Calculated properties

Nb₃Te₅Se [Cm] was studied in r2SCAN+D3(BJ), where its mean atomic volume equals 26.2 Å^3/atom.
ordered Hf₀.₅Zr₀.₅O₂ [Pc] was studied in GGA-PBEsol, where its mean atomic volume equals 11.1 Å^3/atom.
CsRbMgI₄ [I4mm] was studied in r2SCAN+rVV10, where its mean atomic volume equals 43.9 Å^3/atom.
LiCu₂TaSe₄ [P4̄2m] was studied in GGA-PBEsol, where its mean atomic volume equals 24.2 Å^3/atom.
Ti₁₀TaNbSb₄ [I4̄2m] was studied in r²SCAN, where its mean atomic volume equals 17.8 Å^3/atom.
Co₅NiCu [R3m] was studied in PET-OMat-S (machine-learned potential), where its mean atomic volume equals 11.0 Å^3/atom.
Mg₃Y₄Ru₂ [P2/m] was studied in r²SCAN, where its mean atomic volume equals 25.1 Å^3/atom.
AgCd2TlS4 [I-42m] was studied in SOGGA, where its mean atomic volume equals 24.5 Å^3/atom.
Ti₃RhCo₈ [P2/m] was studied in GGA-PBEsol, where its mean atomic volume equals 11.3 Å^3/atom.
Ga6SbAs5 [P31m] was studied in PET-MAD-S 1.6 (machine-learned potential), where its mean atomic volume equals 23.8 Å^3/atom.
CdHg₄Se₄Te [I4̄m2] was studied in r²SCAN, where its mean atomic volume equals 30.7 Å^3/atom.
Sc4CS3 [Cmmm] was studied in PET-MAD-S 1.6 (machine-learned potential), where its mean atomic volume equals 16.6 Å^3/atom.
MgMn₂Zn₃Se₆ [P6̄2m] was studied in r²SCAN, where its mean atomic volume equals 23.4 Å^3/atom.
Within GGA-PBEsol, IrBiO4 [P21/c] is found to have a mean atomic volume of 12.5 Å^3/atom.
ReAu₅ [Amm2] was studied in GGA-PBEsol, where its mean atomic volume equals 16.5 Å^3/atom.
TaCu₂Al [P4mm] was studied in r²SCAN, where its mean atomic volume equals 13.8 Å^3/atom.